Calculated properties

Formula; Symmetry; Theory; Calculated band gap [eV]
La₃Pt₃InSn₂; Amm2, No. 38; HSE12s; 0.00
Ca4PbTe5; I4/mmm; DFT-HSE06; 1.73